Simulation summary

Crystal & Symmetry & System & Functional & net spin moment [μB per atom] \\
\hline
Ir3Co & R-3m & - & MGGAC & 0.49 \\
Fe2 Ni6 Pd1 & C2/m, monoclinic & (001) surface plane, t$_{film}$ = 14.3 Å & DFT-LDA & 1.08 \\
Co3 Fe1 & R$\bar{3}$m, rhombohedral & (11$\bar{2}$0) surface plane, t$_{film}$ = 4.9 Å & r2SCAN meta-GGA & 2.14 \\
Co1 Si2 W1 Zr1 & I$\bar{4}$m2, tetragonal & - & DFT (PBEsol) & 0.24 \\
PbSb2O6-type MnSb$_2$O$_6$ & - & (11$\bar{2}$0) surface plane, t$_{film}$ = 7.8 Å & DFT (PBEsol) & 0.52 \\
Ba1 F4 Ni1 & Cmc2$_1$, orthorhombic & - & HSE06 hybrid DFT & 0.33 \\
α-Sr2CrO4 & I4/mmm & (001) surface, 12.6 Å film & r2SCAN meta-GGA & 0.29 \\
Al3 Cu1 Fe2 & - & (110) film, around 8 Å in thickness & r2SCAN meta-GGA & 0.76 \\